HfSSe (P3m1, No. 156), sheared by +4.5% between the [1-100] and [0001] axes / DFT-LDA / computed band gap: 0.2 eV